According to PBE0-D3(BJ)/SMD//B3LYP-D4, the aqueous cleavage of the Si-N bond of Si(NHSiH3)(OH)2-NHSiH3 (a cluster model of silicon nitride) by water (helped by H3PO4) (3 further explicit waters, etchant at 1 mol/L, associative path) (remark: this method missed its lab check; the change with temperature is unreliable; ωB97M-V's Si-N barriers are far below those from measured etch rates) has a log10 of the pseudo-first-order Eyring rate constant per bond in s⁻¹ at 80 °C and 1 mol/L etchant of 3.6 and a log10 of the pseudo-first-order Eyring rate constant per bond in s⁻¹ at 160 °C and 1 mol/L etchant of 3.2.
At the ωB97M-V/SMD//B3LYP-D4 with no outer waters level, [In(NH₂OH)₃(H₂O)₃]³⁺ dissolved in water (octahedral, singlet, ligand bound by 3 O on N, protonated at amine N ×3; ligand, in any protonation state: hydroxylamine) shows a HOMO eigenvalue of -11.140 eV, an E(LUMO) (may correspond to a diffuse state) of 0.013 eV, a solvation energy from a continuum solvent model of -1767.9 kJ mol⁻¹ and a dipole moment relative to the centre of mass of 10.00 D.
According to DFT (r2SCAN), an In atom (bonded to 7 O; to 6 O without the defect; 2.64 Å from the defect) at interstitial H (charge -1; as a hydroxyl; nearest metals Ga at 2.4 Å, In at 2.6 Å, Zn at 2.7 Å, In at 2.7 Å and In at 2.9 Å) in amorphous In-Ga-Zn oxide (In:Ga:Zn = 3:1:2) (remark: not checked against measurements; a learned potential made the glass; metals trap two of the electrons, and in HSE06 such forms are almost never as stable as charge +1; includes a lasting rearrangement of the glass; without the cell's charged background, about 0.2 eV higher per unit of positive charge; with the core hole its sign may differ) has an initial-state ΔBE(In 1s) vs. the In mean in the defect-free film of 0.27 eV and an initial-state In 1s core-level binding energy shift relative to the same atom in the defect-free structure of 0.47 eV.
According to RPBE, θ-CuAl₂ with Zn substituted on Cu sites at the (101)[010] symmetric tilt grain boundary (one solute atom per 0.92 nm²) (remark: not checked against measurements; a lower structure of the clean boundary exists) has an E_seg at the most stable segregation site, relative to a substitutional site in bulk CuAl₂ (negative if bound) of -0.02 eV.
At the LAK on r2SCAN geometries level, an O atom (bonded to 2 In and 2 Ga; 3.50 Å from the defect) at an O vacancy holding one H (charge +1; as H on metal; the missing O was bonded to 1 In and 2 Ga; nearest metals Ga at 1.8 Å, In at 2.2 Å, Ga at 2.9 Å, Ga at 3.4 Å and Ga at 3.6 Å) in amorphous phase of In-Ga-Zn-O with 2:3:1 cation stoichiometry (remark: such values missed their lab check; a learned potential made the glass; includes a lasting rearrangement of the glass; the sign means little, as η is near 1) shows a ¹⁷O quadrupolar coupling constant C_Q of 2.56 MHz.
At the r2SCAN+rVV10 level, a wurtzite AlN (0001) film sandwiched between short-circuited NbO₂-terminated SrNbO₃(001) electrodes (8 cation planes thick, cubic perovskite SrNbO3 strained to fit the film, abrupt single-domain model, at the interface that the polarization points away from) (remark: not checked against measurements; the electrode is strained by up to 5.7%; an electrode reconstructed) shows an areal density of contacts between nitrogen in the film and niobium in the electrode of 9.3 per nm², a d_min(N_film–Nb_electrode) of 2.03 angstrom, an interatomic distance averaged over N(film)···Nb(electrode) contacts of 2.19 angstrom, an areal density of contacts between aluminum in the film and niobium in the electrode of 16.0 per nm², a d_min(Al_film–Nb_electrode) of 2.75 angstrom and an interatomic distance averaged over Al(film)···Nb(electrode) contacts of 3.13 angstrom.
At the transition-state theory on r2SCAN+rVV10 level, the reaction OMe* → H2C=O* + H* (ligand's decomposition on a metal; following MeOH → OMe* + H) on bare Mo(110) (1.12 nm² cell) shows a lg(k/s⁻¹) at 100 °C of 3.0, a lg(k/s⁻¹) at 200 °C of 5.1, a lg(k/s⁻¹) at 300 °C of 6.4 and a lg(k/s⁻¹) at 400 °C of 7.4.
According to PBE0-D3(BJ)//ωB97X-D3(BJ), the gas-phase dissociative electron attachment e⁻ + AlEtCl2 → AlEtCl⁻ + Cl (remark: not checked against measurements) has a reaction threshold energy from thermochemistry at 0 K of 3.53 eV.
At the r2SCAN + Landauer transport level, NiAl (CsCl prototype) with Al replaced by Cl at the Σ5 [001](210) STGB (2.73 solute atoms per nm²) (remark: this method missed its lab check on pure metals' clean boundaries; may not be converged) shows an added area-specific resistance vs. the undoped boundary of 0.133 fΩ m², an AR of 0.950 fΩ m², a mean electron reflection probability of 49.2 % and a Landauer conductance divided by cross-sectional area of 0.5173 ×10¹⁵ S/m².
At the PBE0-D3(BJ)//ωB97X-D3(BJ) level, dissociative electron ionisation of an isolated BCl₂(OH₂) molecule into BCl(OH₂)⁺, atomic chlorine and 2 outgoing electrons (remark: not checked against measurements) shows a reaction threshold energy from thermochemistry at 0 K of 11.05 eV.
According to optB88-vdW//rev-vdW-DF2, cyclo[CCH₂CH₂CHCCHCH₂CH]* → cyclo[CCCH₂CH₂CCHCH₂CH]* + H* on Ir(111) (remark: the same calculation in rev-vdW-DF2 missed its lab check) has an energy barrier for the surface reaction from the adsorbed initial state of 0.41 eV.
At the hybrid DFT (HSE06) level, Re(Hf) in monoclinic hafnium oxide in P2₁/c (net spin 1 μB at charge -2 and 0 μB at charge -3, in a metastable form at charge -2) (remark: one charge is never the lowest (negative U)) shows a (-2/-3) defect level above the top of the valence band of 4.86 eV and a (-2/-3) defect level below the bottom of the conduction band of 0.86 eV.